[rev-vdW-DF2] reaction H2* → 2 H* on Ru(0001) precovered with 0.6 cymene per nm², 1.59 nm² cell, cymene: p-cymene: d(H–H) at the saddle point for the bond being cleaved = 1.15 angstrom, magnitude of the imaginary vibrational wavenumber at the saddle point, slab kept rigid = 711 cm^-1, net Bader charge of the adsorbate at the transition state = -0.13 e